Computed values

V_Te in Cd2Zn2Te3Se (space group C2, #5) was studied in the study of a defect in DD-RSH-CAM (with r²SCAN+rVV10's lattice and size correction), where its DD-RSH-CAM energy separation between the deepest anion vacancy level and the nearer band edge equals 1.07 eV and its donor level below the CBM (DD-RSH-CAM) equals 1.13 eV.